The (110) surface of YScN2 in I41/amd (9.9 Å film) was studied in PBEsol, where its ionization potential (IP) equals 3.14 eV.
GaInB2As4 (010) in P1, No. 1 (5.5 Å film) was studied in HISS, where its ionization potential (IP) equals 5.69 eV.
An ultrathin sheet of Te2As2S in P-1, No. 2 (2 layers) was studied in r2SCAN+D3(BJ)-ATM, where its ionization potential (IP) equals 5.34 eV.
Within SG4, the (11-20) surface of MgCd2STe2 in P3m1 (6.6 Å film) is found to have an ionization potential (IP) of 5.48 eV.
Within r2SCAN+D4, an ultrathin sheet of BiSbTe3 in P21/m, No. 11 (2 layers) is found to have an ionization potential (IP) of 5.05 eV.
The (010) surface of AgSbSe in Pnma (4.3 Å film) was studied in HISS+SOC, where its ionization potential (IP) equals 5.47 eV.
TlYSSe (11-20) in P63mc, No. 186 (6.0 Å film) was studied in PBEsol, where its ionization potential (IP) equals 4.34 eV.
Within TASK, RhAsS (010) in Pca21, No. 29 (17.3 Å film) is found to have an ionization potential (IP) of 4.86 eV.
post-perovskite magnesium metagermanate (110) (8.1 Å film) was studied in HISS+SOC, where its ionization potential (IP) equals 7.80 eV.
silver selenate (001) in Fddd, No. 70 (12.5 Å film) was studied in HSE06, where its ionization potential (IP) equals 7.45 eV.
Within PBEsol, AgLa2P2O (110) in C2/m, No. 12 (12.1 Å film) is found to have an ionization potential (IP) of 3.09 eV.
Ga5NP3As (11-20) in R3m, No. 160 (7.5 Å film) was studied in HISS, where its ionization potential (IP) equals 6.00 eV.